Calculated properties

When K2SrCu(NO2)6 (Fmmm) is calculated with r2SCAN+U, the Vzz(K) is -0.52 ×10²¹ V/m², the K quadrupolar asymmetry parameter ηQ is 0.64, the abs(CQ) for K is 0.763 MHz, the K NQR frequency ν_NQR (highest line) is 0.407 MHz, the Vzz(Sr) is -2.61 ×10²¹ V/m² and the Sr quadrupolar asymmetry parameter ηQ is 0.24.
When RbPtF₆ (No. 2) is calculated with DFT (r2SCAN), the Vzz(Rb) is -2.24 ×10²¹ V/m², the Rb quadrupolar asymmetry parameter ηQ is 0.75, the abs(CQ) for Rb is 7.24 MHz and the Rb NQR frequency ν_NQR (highest line) is 3.95 MHz.
When La₂Ni₃ZnAs₄ (No. 115) is calculated with DFT (r2SCAN), the heat of formation is -0.9 eV/atom.
When Fr₄ICl₃ (No. 65) is calculated with r2SCAN+rVV10, the conduction-band effective mass is 0.35 m0.